First-principles data

Q: What does rSCAN give for TiAlSi (space group P3212)?
A: The density of states within about 0.2 eV of the Fermi energy is 0.677 states/eV per atom.

Task: estimate the DFT-PBEsol result for Al₃NiRh₂Ti₂Hf (space group Amm2, #38).
Answer: density of states within about 0.2 eV of the Fermi energy 0.476 states/eV per atom, Voigt–Reuss–Hill shear modulus 75.45 GPa, modulus of elasticity (Hill average) 196.4 GPa, ν_H 0.301, longitudinal wave velocity of the polycrystalline aggregate 5.904 km s⁻¹ and isotropic aggregate V_S 3.147 km s⁻¹

Task: estimate the PBEsol+SOC result for AlY₄Mg₃ (space group P4/mmm, #123).
Answer: density of states within about 0.2 eV of the Fermi energy 1.001 states/eV per atom

Task: estimate the rev-vdW-DF2 result for Ta5W (space group P-3m1) (at 8 GPa).
Answer: density of states within about 0.2 eV of the Fermi energy 1.094 states/eV per atom

Task: estimate the PBEsol+SOC result for rutile NbO₂ (fixed MoO₂ cell).
Answer: density of states within about 0.2 eV of the Fermi energy 0.750 states/eV per atom

Q: What does DFT-HSE06 give for PdFe₄Hf (space group F-43m, #216) (sheared by +2.25% between the [110] and [001] axes)?
A: The density of states within about 0.2 eV of the Fermi energy is 0.462 states/eV per atom, the spin polarization near E_F is -27.90 %, the highest spin moment of any atom is 3.052 μ_B, the total energy per atom referenced to zero strain is 1.690 meV atom⁻¹ and the shear component of the stress tensor is 1.865 GPa.

Task: estimate the DFT-r2SCAN result for NiIrZrZn (space group F-43m, #216) (fixed MgZrIrNi cell).
Answer: density of states within about 0.2 eV of the Fermi energy 0.609 states/eV per atom and average v_F 4.148 10⁵ m/s

Task: estimate the DFT-HSE06 result for Ir₆SiGe (space group I-42m, #121).
Answer: density of states within about 0.2 eV of the Fermi energy 0.429 states/eV per atom

Task: estimate the DFT (LDA) result for MoTi₂Mg (space group P4/mmm, #123).
Answer: density of states within about 0.2 eV of the Fermi energy 1.028 states/eV per atom and average v_F 2.712 10⁵ m/s

Q: What does SCAN give for ZnRuTi₂ (space group P4/mmm, #123) (under uniaxial strain of +2% in the [001] direction, other dimensions fixed)?
A: The density of states within about 0.2 eV of the Fermi energy is 0.398 states/eV per atom and the average v_F is 3.106 10⁵ m/s.

Q: What does DFT-PBEsol give for V5Al (space group Cmmm)?
A: The density of states within about 0.2 eV of the Fermi energy is 0.982 states/eV per atom, the Voigt–Reuss–Hill shear modulus is 64.58 GPa, the modulus of elasticity (Hill average) is 172.9 GPa, the ν_H is 0.339, the longitudinal wave velocity of the polycrystalline aggregate is 6.720 km s⁻¹ and the isotropic aggregate V_S is 3.319 km s⁻¹.

Q: What does rVV10 give for Sn₂TiSe₆ (space group C2/m, #12)?
A: The density of states within about 0.2 eV of the Fermi energy is 0.365 states/eV per atom, the Voigt–Reuss–Hill shear modulus is 15.53 GPa, the modulus of elasticity (Hill average) is 40.80 GPa and the ν_H is 0.314.

Task: estimate the SCAN result for Mo₃ZrCN (space group Imm2, #44).
Answer: density of states within about 0.2 eV of the Fermi energy 0.466 states/eV per atom

Q: What does optB88-vdW give for GaZnAu₂Mg (space group P3m1, #156)?
A: The density of states within about 0.2 eV of the Fermi energy is 0.245 states/eV per atom.

Q: What does HSE12 give for Ni7Ge (space group Fm-3m) (+3.6% biaxial strain in the (001) plane)?
A: The density of states within about 0.2 eV of the Fermi energy is 0.169 states/eV per atom, the spin polarization near E_F is 5.31 % and the highest spin moment of any atom is 1.053 μ_B.

Q: What does r²SCAN+rVV10 give for InAg₃ (space group I4/mmm, #139)?
A: The density of states within about 0.2 eV of the Fermi energy is 0.275 states/eV per atom, the average v_F is 13.50 10⁵ m/s, the ħω_p (directional average) is 8.807 eV, the in-plane Drude plasma frequency is 8.789 eV, the Drude plasma frequency for light polarized along c is 8.842 eV and the orientation-averaged ρλ product is 8.952 10⁻¹⁶ Ω m².